Simulation summary

Q: What does r²SCAN+rVV10 give for MoSeTe (P-3m1) (biaxially strained by +1% in the (0001) plane)?
A: The computed bandgap energy is 0.40 eV.

Q: What does r2SCAN meta-GGA give for LiAc4HgGe2 (R-3m) (uniaxial [0001] strain of +1%)?
A: The N(E) within ~0.2 eV of E_F is 0.856 states/eV per atom.

Q: What does GW (G0W0@PBE) give for LuF3 (P-3m1) (remark: doubtful)?
A: The computed minimum direct band gap is 7.557 eV.

Q: What does DFT (PBEsol) give for GeSiO4 (C2221) (+2% uniaxial strain along [001])?
A: The lowest q = 0 optical phonon frequency ν_opt (minus sign if imaginary) is 62.58 cm⁻¹, the direction-averaged optical dielectric constant is 2.554 and the mean long-wavelength refractive index is 1.598.

Q: What does r2SCAN meta-GGA give for Sr2FeNbO6 (P4/mmm) (biaxially strained by +1.5% in the (110) plane)?
A: The ε_zz (z normal to the (110) plane) is -1.036 %.

Task: estimate the DFT (PBEsol) result for Nb2Si3C5 (R3m).
Answer: E_f -0.02 eV/atom

Q: What does DFT-LDA give for simple cubic Ge (Pm-3m)?
A: The N(E) within ~0.4 eV of E_F is 0.451 states/eV per atom and the highest Γ-point phonon frequency of the simulation cell is 137.3 cm⁻¹.

Q: What does SevenNet-0+D3(BJ) (machine-learned potential) give for MgSnN2 (R3m) (uniaxial [0001] strain of +1%) (remark: without LO-TO splitting)?
A: The highest Γ-point phonon frequency is 641 cm⁻¹.